DFT results

Formula & Space group & Case & Method & Remark & CQ(⁶³Cu) [MHz] \\
\hline
diamond-cubic Ge & Fd-3m & Cu on Ge's site, at the measured lattice, charge 0, spin 1/2, about Cs symmetry, nucleus: Cu with 4 Ge at 2.30 to 2.38 Å, part of the defect and with the most spin & r2SCAN on HSE06 geometries & not checked against measurements; probably depends on the cell's size; sensitive to the k-mesh; rough, as it's sensitive to the k-mesh & 37.7 \\